{"compound": "gaseous ZrBr4", "system": "name: zirconium tetrabromide", "method": "binary-encounter-Bethe (BEB) theory on Hartree-Fock orbitals with an ωB97M-V threshold", "remark": "not checked against measurements; Hartree-Fock's electronic state may differ from DFT's", "Maxwellian EII rate coefficient at kT_e = 2 eV [m³/s]": 4.4e-16, "Maxwellian EII rate coefficient at kT_e = 3 eV [m³/s]": 4.2e-15, "Maxwellian EII rate coefficient at kT_e = 5 eV [m³/s]": 2.9e-14, "Maxwellian EII rate coefficient at kT_e = 10 eV [m³/s]": 1.5e-13}
{"compound": "gas-phase dissociation MoOCl(OiPr)⁻ → MoOCl⁻ + OiPr", "method": "ωB97M-V//ωB97X-D3(BJ)", "remark": "not checked against measurements; a ground state's spin is unsure", "ΔE of dissociation at 0 K [eV]": 4.25}
{"compound": "amorphous InGaZnO4 of low density (5.24 g/cm³)", "system": "Zn atom (bonded to 5 O; to 4 O without the defect; 3.97 Å from the defect) at an O vacancy holding one H (charge -1; as H on metal; the missing O was bonded to 1 In, 2 Ga and 1 Zn; nearest metals Zn at 1.6 Å, In at 2.0 Å, Ga at 2.3 Å, In at 3.2 Å and Ga at 3.4 Å)", "method": "LAK on r2SCAN geometries", "remark": "such values missed their lab check; a learned potential made the glass; it may ionize in a larger cell; metals trap two of the electrons, and in HSE06 such forms are almost never as stable as charge +1", "⁶⁷Zn quadrupole coupling constant (C_Q) [MHz]": 15.5}
{"compound": "HfSiO4", "space_group": "I41/amd", "system": "vacancy of Si, net spin 3 μB at charge +1 and 2 μB at charge 0", "method": "HISS", "remark": "the same atoms are lower as another defect; the spin is unsure; such barriers missed their lab check, and real ones can be far lower", "Marcus-theory energy barrier to hole capture, initial charge 0 [eV]": 0.06}
{"compound": "gas-phase ligand exchange between SiHCl3 and AlH(CH3)2 to form SiH2Cl2 and Al(CH3)2Cl", "method": "ωB97M-V//ωB97X-D3(BJ)", "remark": "not checked against measurements", "activation enthalpy ΔH‡ at 298 K for the singlet pathway from isolated reactants [kJ mol⁻¹]": -0.5}
{"compound": "amorphous phase of In-Ga-Zn-O with 10:1:1 cation stoichiometry", "system": "O atom (bonded to 3 In; 2.99 Å from the defect) at an O vacancy (charge +2; the missing O was bonded to 3 In; nearest metals In at 1.7 Å, In at 2.3 Å, In at 2.4 Å, In at 3.1 Å and In at 3.3 Å)", "method": "HSE06 on r2SCAN geometries", "remark": "such values missed their lab check; a learned potential made the glass; includes a lasting rearrangement of the glass", "NQCC C_Q for ¹⁷O [MHz]": 3.92}
{"compound": "TiO2 (anatase, 8 f.u.) with Ti partially replaced by 1 Er and 1 Ta", "system": "lowest arrangement found, stress-free, space group P1, the ideal anatase cell's axes a ≤ b, single domain at 0 K and fixed strain", "method": "r2SCAN+rVV10 with PBEsol's Born charges and ε∞", "remark": "this method missed its lab check; seems to include a switch that may be irreversible; the cell is polar, so this may be a frozen ferroelectric's response", "b-axis relative permittivity between −1 and +1 MV/cm": 92.5, "induced polarisation along the b axis at 1 MV/cm, in the stiffer sense [μC cm⁻²]": 5.04, "volumetric capacitive energy density at 1 MV cm⁻¹ along b, for the field sign giving the smaller induced polarization [J/cm³]": 2.40, "field-induced polarization at 1 MV/cm along b in the softer sense [μC cm⁻²]": 11.17, "charged energy density for a b-axis field of 1 MV/cm with the dielectrically softer polarity [J/cm³]": 2.45}
{"compound": "solid Y(C5Me5)2(C6H8N) (C6H8N has SMILES Cc1ccc(C)[n-]1)", "system": "molecular crystal, space group P21/c, 4 formula units per primitive cell", "method": "rev-vdW-DF2", "mean r(Y–N) [Å]": 2.293, "mean r(Y–C) [Å]": 2.660, "shortest non-bonded C...H distance between molecules [Å]": 2.52, "closest intermolecular H···H contact [Å]": 2.15, "closest intermolecular C···C contact [Å]": 3.42}
{"compound": "bare Cu(111) slab", "system": "reaction HfCp(NMe2)3 → Hf(C5H5)(NMe2)2* + NMe2* (HfCp(NMe2)3 = (cyclopentadienyl)tris(dimethylamido)hafnium) at a full inhibitor layer of pivalic acid (bound by tBuCOOH → C5H9O2* + ½ H2; 3.4 per nm²), 1.48 nm² cell, gas at 10 Pa", "method": "transition-state theory on optB88-vdW//r2SCAN+rVV10", "remark": "not checked against measurements; a structure isn't fully relaxed; from a constrained structure, not a true saddle; the inhibitors move aside, over an unknown barrier; with estimated vibrations", "log10 of the rate constant from the adsorbed state in s⁻¹ at 250 °C": -25.5}
{"compound": "beryllium-doped wurtzite ZnO (25% of cation sites)", "system": "stress-free, one quasi-random Zn36Be12O48 cell, single domain", "method": "HSE06", "remark": "not checked against measurements; functionals disagree widely", "piezoelectric modulus e33 [C/m2]": 0.64}
{"compound": "gaseous Cr(acac)2", "system": "name: bis(acetylacetonato)chromium", "method": "ωB97X-D3(BJ)", "zero-point energy EZP [eV]": 6.193}
{"compound": "cubic carbon", "space_group": "Fd-3m", "system": "Hf on a lattice site, neutral", "method": "PBEsol (partly with r2SCAN force constants) + T-matrix and Boltzmann transport", "remark": "the same calculation in r2SCAN missed its lab check; from a small supercell, whose images affect the defect strongly", "defect concentration for a 10% reduction in lattice thermal conductivity at room temperature [per cm³]": 8.2e+17, "defect concentration for a 50% reduction in lattice thermal conductivity at room temperature [per cm³]": 1.2e+19}
{"compound": "reaction CuCl* → Cu* + Cl* on Al-terminated θ-CuAl2(001) precovered with 15.7 Al per nm²", "system": "1.46 nm² cell", "method": "harmonic transition-state theory on optB88-vdW//rev-vdW-DF2", "remark": "the same calculation in rev-vdW-DF2 missed its lab check on clean surfaces' barriers; the surface itself rearranges; an adsorbed state may be short-lived", "common logarithm of the rate constant of the back reaction in s⁻¹ per site, at 300 °C and unit coverages": 8.1}
{"compound": "amorphous phase of In-Ga-Zn-O with 2:2:1 cation stoichiometry", "system": "Ga atom (bonded to 4 O; 3.08 Å from the defect) at interstitial H (charge -1; as H on metal; nearest metals Zn at 1.7 Å, Ga at 1.7 Å, Ga at 3.1 Å, Ga at 3.4 Å and Zn at 3.5 Å)", "method": "HSE06 on r2SCAN geometries", "remark": "such values missed their lab check; a learned potential made the glass; usually not the lowest form at this charge", "⁷¹Ga QCC (C_Q) [MHz]": 13.5}
{"compound": "Al self-diffusion along the Σ5 (001) twist grain boundary in fcc Al", "method": "RPBE", "remark": "the same calculation in r2SCAN missed its lab check", "activation energy for Al vacancy migration along [310] [eV]": 0.09, "activation energy for Al vacancy migration along [-130] [eV]": 0.12, "Em^SIA along [310] for Al [eV]": 0.20, "Em^SIA along [-130] for Al [eV]": 0.20}
{"compound": "O vacancy at the 180° domain wall on (010) in polar orthorhombic (Pca2₁) Hf0.5Zr0.5O2", "system": "with the tetragonal pattern kept and the polar layers in register, cations ordered in planes that alternate along c, charge +2, defect at (0.25, 0.25, 0.25) of the non-polar parent's cell, 4-fold O site, one defect per 53 Å² of wall", "method": "r2SCAN+rVV10", "remark": "not checked against measurements; the wall slides freely from some places; uncorrected for its images' field, which can attract the wall", "energy of attraction between the defect and the domain wall (negative if they repel) [eV]": 0.773}